Ba11Ta6S26 in P1 was studied in r²SCAN+rVV10, where its bulk modulus (K) equals 40.2 GPa.

CuAlTeS in Cc, #9 was studied in DFT (r2SCAN), where its bulk modulus (K) equals 69.3 GPa.

LiScP2O7 in P2_1, #4 was studied in DFT (r2SCAN), where its bulk modulus (K) equals 50.2 GPa.

Within DFT (r2SCAN), Sc6Ni16Si7 G-phase is found to have a bulk modulus (K) of 175 GPa.